Computed values

[PBEsol on HSE06 geometries] wurtzite AlN, (Li_Al + Be_Al) complex, charge -1, spin 1, about C1 symmetry, nucleus: Al with 4 N at 1.87 to 1.91 Å, 4.64 Å from the atom with the most spin: ²⁷Al nuclear quadrupole coupling constant (NQCC) = 4.76 MHz, net unpaired spin inside the atomic Voronoi polyhedron = -0.001 electrons